wurtzite BeO (P63mc), interstitial K | HSE06 (remark: this charge state isn't settled) | d_min(K–O), q = -1 2.10 Å